Calculated properties

formula & space group & functional & remark & result & lab value \\
\hline
rocksalt tin selenide & Fm$\bar{3}$m & DFT-r2SCAN & - & polycrystalline longitudinal sound velocity 3.995 km s⁻¹; aggregate shear-wave velocity V$_S$ 2.265 km s⁻¹; Debye temperature Θ$_D$ from the average sound velocity 249.5 K & SnSe (Pnma): transverse speed of sound 1250 m/s (ultrasonic pulse echo), Debye temperature 141 K (from elastic constants, ultrasonic pulse echo); SnSe (α, Pnma): longitudinal speed of sound 2717 m/s \\
orthorhombic HgPb$_3$SeTe$_3$ & Amm2 & HISS & - & computed bandgap 0.94 eV & - \\
tetragonal trinickel silicide (Ni$_3$Si) & I4/mmm & r²SCAN-L & - & formation enthalpy -0.35 eV atom⁻¹ & Ni3Si (Pm-3m): formation enthalpy -149 kJ/mol (298 K) \\
tetragonal GePb$_3$Se$_4$ & P4/mmm & DFT-PBEsol & without LO-TO splitting & highest Γ-point phonon frequency 160 cm⁻¹ & - \\